- AlInGa2N2As2 in Pm, No. 6: hybrid DFT (HSE06) frequency of the highest optical mode at Γ in the computed cell 605.6 cm⁻¹, enthalpy of mixing ΔH_mix from the Pmc21 end members InGaNAs and AlGaNAs 28.11 meV per atom
- AgCu2Al2 in Cm, No. 8: hybrid DFT (HSE06) calculated band gap 0.00 eV
- NaLi2F3 in Immm: hybrid DFT (HSE06) wavenumber of the lowest-lying optical phonon at the Brillouin zone centre (negative if imaginary) 21.19 cm⁻¹
- In4Co4BiSb3 in P-43m, No. 215, -1% uniaxial strain along [110]: DFT (r2SCAN) wavenumber of the lowest-lying optical phonon at the Brillouin zone centre (negative if imaginary) 60.81 cm⁻¹
- Cs2AgPBr6 in Fm-3m: DFT (PBEsol) volume per atom 30.3 Å³ per atom
- CaGeIn4O8 in R3m: DFT (PBEsol) bulk modulus 111 GPa
- Ta3ZrW2 in P4/mmm, No. 123, +2% uniaxial strain along [001]: hybrid DFT (HSE06) calculated band gap 0.00 eV
- ordered Zr0.25Ti0.75Te2 in R-3m, No. 166: rVV10 C44 4.75 GPa, Voigt-Reuss-Hill Poisson ratio ν_VRH 0.323
- Ba2Ag2SeTeF2 in P4mm, No. 99: r2SCAN+D3(BJ)-ATM (remark: without LO-TO splitting) top zone-centre optical mode 260 cm⁻¹
- Ta2Cu2In in I4/mmm, No. 139: BEEF-vdW heat of formation 0.17 eV atom⁻¹
- α-boron, at 2.5 GPa: PET-OMAD-S (machine-learned potential) (remark: without LO-TO splitting) top zone-centre optical mode 1158 cm⁻¹
- CaSnO3 in R-3: PBEsol+D3 heat of formation -2.43 eV atom⁻¹
- Y2ScAg in P4mm: PET-OMat-S (machine-learned potential) C44 33.74 GPa, Voigt-Reuss-Hill Poisson ratio ν_VRH 0.314, polycrystalline longitudinal elastic wave velocity vl 3.756 km s⁻¹, polycrystalline transverse sound velocity 1.957 km s⁻¹, ΘD (elastic) 218.7 K
- ScSnSbTe4 in R3m, No. 160, +1% uniaxial strain along [0001]: rVV10 (remark: without LO-TO splitting) top zone-centre optical mode 213 cm⁻¹
- MgHgSi2Sb4 in I-4: DFT (r2SCAN) theoretical density 5.263 g cm⁻³, average nearest-neighbour interatomic distance 2.652 Å, unit-cell edge length a 6.352 Å, cell parameter along the c axis 12.02 Å, mean bond length between the Sb site and its 4 nearest neighbours 2.706 Å
- YbCo2Ge2 in I4/mmm: hybrid DFT (HSE06) calculated band gap 0.00 eV